DFT results

Q: What does DD-r²SCANH give for Na2PdH6 in Fm-3m (+3% uniaxial strain along [001])?
A: The computed smallest direct gap is 5.937 eV.

Q: What does LDA give for LiBeP in R3̄m, #166?
A: The computed smallest direct gap is 2.079 eV.

Task: estimate the r²SCAN+D3(BJ)-ATM result for Ti₃SO₅ in P31m, #157.
Answer: computed smallest direct gap 2.500 eV

Task: estimate the evGW0@r²SCAN result for Mg₂CdZn₃Te₆ in P3m1, #156 (+1.6% isotropic strain within the (0001) plane).
Answer: computed smallest direct gap 2.397 eV